Simulation summary

## ZnTe in F-43m, Al on Zn's site next to P on Te's site, charge 0, C3v symmetry, atom: the defect's Al, with 1 P and 3 Te as neighbours
r²SCAN results
remark: the defect has a further local mode, which wasn't calculated; further local modes may be missing
highest local vibrational mode (LVM) frequency with only this atom allowed to move: 329 cm-1
single-atom vibrational frequency along the axis of intermediate stiffness with all other atoms frozen: 263 cm-1
single-atom vibrational frequency in the softest direction with all other atoms frozen: 263 cm-1

## an extra O atom in amorphous Ta50Si20N30, mean over cells, no tunneling
PBEsol + harmonic transition-state theory on rescaled r2SCAN geometries and vibrations results
remark: not checked against measurements; a most stable site has a host atom moved to another place, and a lower one may have been missed; the glass itself settled at a site, which makes this unsure; a site's energy may be too low, if the glass itself settled; for H in metallic glasses such barriers are mostly above the measured ones; a learned potential made the glass; may be off by several orders of magnitude
common logarithm of the diffusion coefficient D (m² s⁻¹) at 25 °C: -51.2
common logarithm of the diffusion coefficient D (m² s⁻¹) at 100 °C: -42.2
common logarithm of the diffusion coefficient D (m² s⁻¹) at 400 °C: -26.4

## reaction CH₃CH(CH₃)OH* → CH₃CH(CH₃)O* + H* on Mo(110) with 1.1 toluene per nm² preadsorbed, cell cross-section 1.75 nm^2
rev-vdW-DF2 results
remark: this method missed its lab check on clean surfaces' barriers
activation energy from the adsorbed reactant: 0.24 eV

## C in Fd-3m, interstitial N at the Lomer edge dislocation, Burgers vector 1/2⟨110⟩, line along ⟨110⟩, glide plane (001), core structure: 5/7 ring, one defect per 10.1 Å of line
HSE06 on r2SCAN geometries results
remark: the same calculation in r2SCAN missed its lab check in Si; the crystal between the cell's cores is strongly sheared
binding energy to the dislocation (positive = attractive) at a Fermi level 0.03 eV above the VBM: 6.29 eV
binding energy to the dislocation (positive = attractive) at a Fermi level 4.49 eV above the VBM: 8.61 eV

## amorphous multicomponent oxide with In, Ga and Zn cations in a mole ratio of 2:3:1, O atom (bonded to 1 In, 1 Ga and 1 Zn; 3.62 Å from the defect) at an O vacancy holding two H (charge +2; as one H on metal and a hydroxyl; the missing O was bonded to 2 In and 1 Ga; nearest metals Ga at 1.8 Å, In at 2.1 Å, In at 2.5 Å, Ga at 2.9 Å and Zn at 3.1 Å)
r²SCAN results
remark: such values missed their lab check; a learned potential made the glass; the sign means little, as η is near 1
¹⁷O quadrupolar coupling constant C_Q: -5.48 MHz
EFG tensor asymmetry: 0.99

## monoclinic ZrO2 in P21/c, Pt on Zr's site, charge -1, spin 1/2, about C1 symmetry
PBEsol on HSE06 geometries results
remark: this charge is never the stable one
spin population summed over all O atoms: 0.35 electrons
spin population summed over all Pt atoms: 0.58 electrons
spin population summed over all Zr atoms: 0.07 electrons

## pristine GaN(10-10) after adsorption of 9.1 HBr/nm², 0.99 nm^2 surface supercell
HSE06//r2SCAN+rVV10 results
remark: a rebuilt layer, which a real surface needn't reach
HOMO level of the slab's upper half relative to vacuum: -7.58 eV
lowest unoccupied state in the upper half of the slab, referenced to the vacuum level: -4.02 eV

## bare Au(111), band of the skeletal bend at N bonded to two Au and two C (mixed with the antisymmetric Au-N stretch of N bonded to two Au and two C; the lower in wavenumber of 2 such; one mode per cell) at the reacting site after the step SiMe3(NMe2) → SiMe3* + NMe2*, 1.2 nm² cell
rev-vdW-DF2 results
remark: not checked against measurements; the real surface's full reconstruction is left out; the product may have lower forms
infrared intensity per cell for polarization perpendicular to the surface: 0.1 km/mol

## otherwise adsorbate-free Al₀.₂₅Ga₀.₇₅N(10-10) surface, reaction Mg(C5H5)2(g) + NH2* → NH(MgC5H5)* + C5H6(g) (exchange with a surface group; the two bonds swap partners) at a surface Ga atom, neighbouring N site occupied by H, cell area 1.29 nm²
r2SCAN+rVV10 results
remark: not checked against measurements; a higher saddle may lie on the way; crowded by its periodic images; one random arrangement of the alloy; the saddle covers only a later part of the step; the saddle covers only part of the step
reverse barrier from the adsorbed products: 0.57 eV

## beta-Ga₂O₃, O monovacancy next to Ca at the Ga position, most favourable atomic arrangement for each defect charge
DD-r2SCAN results
remark: its two charges lie on unlike sites or axes; not checked against measurements
double donor level (+2/+1) above E_v: 1.17 eV
dε(+2/+1)/dP, referenced to the VBM: 23 meV/GPa
pressure dependence of the (+2/+1) level depth below E_C, d(E_C − E_T)/dP: 22 meV/GPa

## gaseous ZrCl3(StBu), name: (tert-butanethiolato)trichlorozirconium
G0W0@ωB97X-D3(BJ)//ωB97X-D3(BJ) results
remark: not checked against measurements
IE of occupied level 7, numbered from the top with degenerate levels merged: 12.6 eV
IE of occupied level 8, numbered from the top with degenerate levels merged: 12.6 eV
IE of occupied level 9, numbered from the top with degenerate levels merged: 13.0 eV
IE of occupied level 10, numbered from the top with degenerate levels merged: 13.3 eV
IE of occupied level 11, numbered from the top with degenerate levels merged: 13.7 eV
IE of occupied level 12, numbered from the top with degenerate levels merged: 14.5 eV

## CHCHC on O-precovered Ru(0001) (9.8 O/nm²), cell cross-section 1.02 nm^2
rev-vdW-DF2 results
net atoms-in-molecules (AIM) charge of the adsorbate: -0.56 e
ΔΦ_ads: -0.60 eV
highest harmonic vibrational frequency of the adsorbate: 3022 cm-1

## adsorbed cyclo-C(CH)CCCCH(O) on the (100) surface of iridium
r2SCAN+rVV10//rev-vdW-DF2 results
remark: the same calculation in rev-vdW-DF2 missed its lab check
formation energy referenced to gas-phase CH₄, H₂O and H₂: 9.07 eV

## In–As bond cleavage in In(OH)₂(H₂O)-AsH₂ (a cluster model of InAs) by OH⁻ in aqueous solution, 1 explicit waters beyond the reactants, c(etchant) = 1 mol/L, hydrolysis
ωB97M-V/SMD//B3LYP-D4 results
remark: this method missed its lab check; the metal has fewer neighbors than in many solids, so may react far more easily than its film; the metal may hold too few waters; with so few waters the barrier may be far off; ωB97M-V's barriers on metals are below measured ones
gas-phase electronic contribution to the activation free energy at 25 °C: 144.8 kJ/mol
continuum solvation term of the activation Gibbs energy ΔG‡ at 25 °C: -10.2 kJ/mol
zero-point component ΔE_ZPE of the Gibbs activation energy at 25 °C: -22.1 kJ/mol
thermal contribution to the activation enthalpy (excluding zero-point energy) at 25 °C: 3.3 kJ/mol
contribution of the entropy of activation to ΔG‡ at 25 °C (−TΔS‡): -8.4 kJ/mol

## polar orthorhombic (Pca21) HfO₂ with Y on 6.25% of the cation sites and compensating vacancies on 1.56% of the O sites, -1% biaxially strained (001) film, disorder represented by a single Hf₃₀Y₂O₆₃ SQS, concerted polarization flip along the tetragonal pathway
r²SCAN results
remark: the same calculation in r2SCAN+rVV10 missed its lab check; real films switch at far lower fields
forward-switching intrinsic E_c, from the steepest gradient of the energy–polarization path: 14.9 MV/cm
intrinsic coercive field from the maximum slope of the switching path, backward: 12.8 MV/cm

## Ga₇AlAs₈ in F-43m, Cd at the Ga position, ordered alloy, 24g Wyckoff site, 4-fold As coordination, average bond length 2.46 Å
DD-RSH-CAM results
remark: this method missed its lab check
highest stable defect charge state: 0.00 e
lower limit of the stable charge states: -1 e

## near-interface V_N, SiO₂ on the polar faces of Al₀.₂₅Ga₀.₇₅N, 3.9 Å into the Al0.25Ga0.75N from interface 1, the metal face, (0001), of Al0.25Ga0.75N against SiO2, at a site bonded to 2 Al + 2 Ga
HSE06 results
remark: one site in one model; includes a wider rearrangement of the stack; this method missed its lab check
vertical charge transition level above the Al₀.₂₅Ga₀.₇₅N VBM (charge +1 → 0): 3.98 eV
Franck-Condon relaxation energy in charge state 0 after the vertical transition from +1: 0.73 eV
vertical charge transition level above the Al₀.₂₅Ga₀.₇₅N VBM (charge 0 → +1): 2.38 eV
Franck-Condon relaxation energy in charge state +1 after the vertical transition from 0: 0.87 eV
mass-weighted displacement ΔQ between charge states +1 and 0: 3.3 amu^½ Å

## 4H-SiC, Ge at the C position, 4H phase, neutral defect on the C h site
PBEsol (partly with r2SCAN force constants) + T-matrix results
remark: not checked against measurements
lowest phonon scattering resonance frequency (sharp or broad) from phase-shift analysis: 4.9 THz

## amorphous In-Ga-Zn oxide (In:Ga:Zn = 5:1:3), O atom (bonded to 2 In and 2 Zn; 3.79 Å from the defect) at an O vacancy holding two H (charge 0; as two H on metals; the missing O was bonded to 2 In and 2 Zn; nearest metals In at 2.1 Å, Zn at 2.3 Å, In at 2.4 Å, Zn at 2.6 Å and Zn at 3.7 Å)
HSE06 on r2SCAN geometries results
remark: such values missed their lab check; a learned potential made the glass
¹⁷O quadrupolar coupling constant C_Q: -1.90 MHz

## Ge(100)-(2×1) bearing one H and one SH per dimer, with the SH groups lined up along one side of the row, etch step (*Ge)2(*GeH)Ge(SH) + HBr(g) → (*Ge)(*GeH)GeBr(SH) + *GeH (HBr breaking the Ge-Ge back bond), site Ge starting with bonds to S at 2.26 Å and to Ge at 2.45, 2.46, 2.50 Å, 1.28 nm² cell
r2SCAN+rVV10 results
new Ge–Br bond length in the product: 2.36 Å
new Ge–H bond length in the product: 1.54 Å

## clean W(110) surface after addition of 7.1 H/nm², recoil ejection of WH from the surface, single trajectory, E_recoil = 11.43 eV, whole-group kick of WH (shared ligands counted) outward along the normal, 10 W-W + 2 W-H + 2 H-W anchoring bonds, W depth 1.07 Å below the highest atom, 0.85 nm² cell at 0 K, departing fragment = kicked atoms + attached ligands − anything broken off
r2SCAN molecular dynamics results
maximum restoring force on the departing fragment: 4.09 eV/Å
rise of the departing fragment at the peak restoring force: 1.65 Å

## near-interface Si dangling bond (three O neighbours) with an extra Br, SiO₂ on Si(110), d_int = 4.3 Å (in a-SiO₂, from interface #2)
HSE06 results
remark: one site in one model; the site was built around H, so may be tight; a lower structure may be missing; not checked against measurements
detachment energy of bromine as a free atom, with the charge state staying at 0: 3.77 eV
Br detachment energy to a free atom (electron chemical potential at the Si valence band top, positive if bound): 2.92 eV
binding energy relative to an isolated Br atom with the Fermi level at Si midgap (positive = bound): 3.48 eV
BE relative to gas-phase atomic Br (E_C − E_F = 0 in Si, positive = favorable binding): 3.77 eV

## hexagonal La2O3 in P-3m1, Ni on La's site, charge -1, spin 1, about C3v symmetry, nucleus: O with 1 Ni at 2.00 Å and 3 La at 2.33 Å, 2.0 Å from the atom with the most spin
HSE06 results
atomic p spin population ρ_p (PAW sphere): 0.054 electrons

## zinc-blende SiGe in F-43m, Nb at the Si position, an ordered alloy, charge -1, spin 1, about Td symmetry, nucleus: Si with 4 Ge at 2.40 Å, 6.79 Å from the atom with the most spin, mean of 12 alike, the lower in isotropic coupling's size of 2 such
HSE06 results
remark: the isotropic part lacks core polarization
²⁹Si isotropic hf coupling (A_xx + A_yy + A_zz)/3: -0.59 MHz
²⁹Si anisotropic hyperfine parameter b (with A∥ = a + 2b): -0.04 MHz